intermetallic Au₃Cu₃Ga (P6₃/m, No. 176) by r²SCAN → theoretical bandgap energy 0.00 eV
intermetallic Co₂ZnAl₃ (P4/mmm, No. 123), (110) surface, d_slab = 8.1 Å by PBEsol+DMFT → theoretical bandgap energy 0.00 eV
BiInO3 (R3c) by HSE12s → theoretical bandgap energy 4.35 eV
intermetallic BaSrZnAl (R3m, No. 160), (11-20) surface, d_slab = 6.7 Å by HSE12 → theoretical bandgap energy 0.00 eV
iron boride Fe₃B₂ (P4/mbm, No. 127), (101) surface, d_slab = 6.3 Å by HSE06 → theoretical bandgap energy 0.00 eV
potassium zinc fluoride K₂ZnF₄ (I4/mmm, No. 139) by HISS → theoretical bandgap energy 7.81 eV
Ag₂SiTeSe₂ (Imm2, No. 44) by TASK → theoretical bandgap energy 1.02 eV
In6Ga2Bi (C2/m), (110) surface, 8.5 Å film by WC → theoretical bandgap energy 0.00 eV
hafnium titanium carbide Hf₂TiC₂ (C2/m, No. 12), (001) surface, d_slab = 5.9 Å by HSE06 → theoretical bandgap energy 0.00 eV
InBiSe2 (R3m) by HSE06 → theoretical bandgap energy 0.81 eV
ordered Hf₀.₈Ti₀.₂S₀.₂Se₁.₈ (Cm, No. 8), nanosheet, 1L by r²SCAN+rVV10 → theoretical bandgap energy 0.46 eV
sodium indium oxide Na₅InO₄ (Pmmn, No. 59), (010) surface, d_slab = 11.4 Å by HSE06 → theoretical bandgap energy 2.64 eV